Within ωB97X-D3(BJ), the transition state of the gas-phase silylation Ir(EtCp)(CO)2 + SiH4 → Ir(SiH3)(CO)2 + EtCpH (singlet path, step 2 of 2; EtCpH: 1-ethylcyclopentadiene) is found to have a magnitude of the imaginary frequency of 775 cm-1, a Ir-H distance (additional bond between the two reactants) of 1.69 Å, a Ir-H Mayer bond order (additional bond between the two reactants) of 0.51, a C-Si distance (additional bond between the two reactants) of 2.91 Å, a C-Si Mayer bond order (additional bond between the two reactants) of 0.12 and a total Hirshfeld charge on the first reactant's atoms of 0.08 e. Within ωB97X-D3(BJ), the transition state of the gas-phase oxidative addition MoHCp(CO)2 + H2 → MoH3Cp(CO)2 (spin multiplicity 1, reaction step 2/2) is found to have a magnitude of the imaginary frequency of 536 cm-1 and a total Hirshfeld charge on the first reactant's atoms of 0.06 e. the transition state of the gas-phase reaction Ru(cyclo[CHCHCHCHN])(EtCp) + Si(NH2)4 → Ru(cyclo[CHCHCHCHN])(NHSi(NH2)3) + EtCpH (singlet path; second reactant: a molecular model of an amino group; surface modeled: silicon nitride; EtCpH: 1-ethylcyclopentadiene) was studied in ωB97X-D3(BJ) (remark: another of the model's groups binds in the highest saddle, which may lie too low), where its magnitude of the imaginary frequency equals 1277 cm-1, its Ru-N distance (additional bond between the two reactants) equals 2.18 Å, its Ru-N Mayer bond order (additional bond between the two reactants) equals 0.42 and its total Hirshfeld charge on the first reactant's atoms equals -0.04 e. the transition state of the gas-phase abstraction Cu(P(CH3)3)(acac) + O → Cu(CH3C(O)CHC(CH2)O)(P(CH3)3) + OH (triplet path; acac: acetylacetonate) was studied in ωB97X-D3(BJ), where its magnitude of the imaginary frequency equals 2048 cm-1, its Cu-O distance (additional bond between the two reactants) equals 1.90 Å, its Cu-O Mayer bond order (additional bond between the two reactants) equals 0.77, its total Hirshfeld charge on the first reactant's atoms equals 0.40 e and its net spin population on the first reactant's atoms equals 1.26. Within ωB97X-D3(BJ), the transition state of the gas-phase protolysis Pt(acac)2 + (CH3)2NNH2 → Pt(CH3N(CH3)NH)(acac) + Hacac (singlet path; Hacac: acetylacetone (enol), acac: acetylacetonate) is found to have a magnitude of the imaginary frequency of 142 cm-1, a Pt-H distance (additional bond between the two reactants) of 2.18 Å, a Pt-H Mayer bond order (additional bond between the two reactants) of 0.18 and a total Hirshfeld charge on the first reactant's atoms of 0.15 e. Within ωB97X-D3(BJ), the transition state of the gas-phase ligand exchange MoHCp(CO)3 + Zn(C2H5)2 → Mo(C2H5)Cp(CO)3 + ZnH(C2H5) (singlet path) is found to have a magnitude of the imaginary frequency of 305 cm-1, a Mo-Zn distance (additional bond between the two reactants) of 2.76 Å, a Mo-Zn Mayer bond order (additional bond between the two reactants) of 0.30 and a total Hirshfeld charge on the first reactant's atoms of 0.12 e. Within ωB97X-D3(BJ), the transition state for gas-phase ligand exchange between RuOF4 and SiCl4 to give RuOClF3 and SiCl3F (singlet-state reaction) is found to have a magnitude of the imaginary frequency of 134 cm-1 and a total Hirshfeld charge on the first reactant's atoms of -0.09 e. Within ωB97X-D3(BJ), the transition state of the gas-phase ligand exchange W(CH3)6 + Zn(C2H5)2 → W(C2H5)(CH3)5 + Zn(C2H5)(CH3) (singlet path, step 1 of 2) is found to have a magnitude of the imaginary frequency of 120 cm-1 and a total Hirshfeld charge on the first reactant's atoms of 0.04 e.